Computed values

When atomic H adsorbed on the clean TaC(100) surface (coverage of 0.78 × 10¹⁴ cm⁻²) is calculated with vdW-DF2, the shortest bond from adsorbate H to surface Ta is 1.82 Å.
We ran RPBE on atomic H adsorbed on θ-TaN(0001), with a full layer of NH in the places of the next N (coverage of 1.12 × 10¹⁴ cm⁻²) (remark: an idealized termination) and found that its shortest bond from adsorbate H to surface Ta is 1.78 Å.